* MgZn2S3 (space group Cmc21): B3LYP formation energy from the elements -1.3 eV per atom